Computed values

HSEsol gives a neutral Sn antisite on the In site in In3Sn (Pm-3m) (32-atom cell) (remark: doubtful) a DOS within ~0.4 eV of E_F of 0.468 states/eV per atom.